When aluminum at a substitutional site next to nitrogen at a substitutional site in Ge (0 charge state, lattice parameters fixed at experimental values) is calculated with DFT (r2SCAN) (remark: such values missed their lab check; one k-point can split like atoms by about 0.3 eV), the ΔE$_{B}$(Ge 2p) relative to the perfect crystal (initial state, mean of 3 atoms 2.6 Å from the defect centre) is 0.86 eV, the ΔE$_{B}$(Ge 2p) relative to the perfect crystal (initial state, mean of 3 atoms 3.1 Å from the defect centre) is -0.41 eV, the ΔE$_{B}$(Ge 2p) relative to the perfect crystal (initial state, mean of 5 atoms 4.0 Å from the defect centre) is 0.10 eV, the ΔE$_{B}$(Ge 2p) relative to the perfect crystal (initial state, mean of 2 atoms 4.3 Å from the defect centre) is -0.15 eV and the ΔE$_{B}$(Ge 2p) relative to the perfect crystal (initial state, mean of 3 atoms 4.7 Å from the defect centre) is 0.13 eV.